* pair of bare Cu(111) and, as its reference, amorphous SiO$_{2}$ with 4.1 OH/nm², initial uptake of TiBr4 with no inhibitor, precursor at 10 Pa: transition-state theory on r²SCAN+rVV10 (no better than guessing on published processes) (remark: this method missed its lab check on sticking probabilities; first steps on ideal surfaces, not a film's selectivity; one patch of a glass that a learned potential made; the reference surface relaxed to a lower form; the slab has a lower form; this approach missed its lab check on selectivity; uptake on Cu(111) is rough; uptake on SiO2 is rough) log10 of the uptake selectivity for Cu(111) over SiO$_{2}$ (ratio of rates) at 250 °C 2.7